r2SCAN+D4 gives CdCl2 in C2/m, No. 12 a minimum splitting between the top two valence bands near the VBM of 0.00 eV, an effective hole mass mh* along the direction of smallest mass of 2.72 m0, a hole effective mass in the heaviest direction of 4.77 m0 and a splitting between the top two valence bands at the VBM of 0.22 eV.